Computed values

formula  case  method  remark  result
α-cristobalite SiO$_{2}$ (101) with silanol number α$_{OH}$ = 4.9 nm⁻² (single silanols)  C atom (in a molecule with no bond to the surface; bonded to 3 C) of intact adsorbed benzaldehyde, surface concentration Γ = 0.61 nm⁻²  HSE06 ΔSCF on r2SCAN+rVV10 geometries  its lab check passed, but had no case like this  core-level C 1s binding energy (from the vacuum level of the adsorbate-free surface, calibrated to one measured line) 290.88 eV
hydroxylated monoclinic HfO2(-111), with 2.3 terminal OH and 2.3 bridging OH per nm²  C atom (in C2F3O2; bonded to 3 F and C) of the adsorbed product of the step OH* + CF3COOH → O2CCF3* + H2O, coverage 0.76 per nm²  PBEsol ΔSCF on r2SCAN+rVV10 geometries  its lab check passed, but had no case like this; the product may have lower forms  core-level C 1s binding energy (from the vacuum level of the adsorbate-free surface, calibrated to one measured line) 297.37 eV
0.25 ML O(hcp)/Ru(0001)-(2×2)  C atom (in C7H5O2Ru; bonded to O and Ru, and to 3 Ru of the surface; one of 2 alike) of reacted RuCpEt(CO)2 (split into C7H5O2Ru (on Ru) and C2H5 (on Ru)), surface concentration Γ = 0.99 nm⁻²  r2SCAN ΔSCF on r2SCAN+rVV10 geometries  its lab check passed, but had no case like this; other products may be lower  core-level C 1s binding energy (from the Fermi level, calibrated to one measured line) 285.54 eV